* 1T-zirconium ditelluride (space group P-3m1): HSE06+SOC undoped Seebeck coefficient with scattering by density of states (300 K) 13 μV/K, undoped Seebeck coefficient with scattering by density of states (600 K) 32 μV/K, undoped Seebeck coefficient with scattering by density of states (900 K) 40 μV/K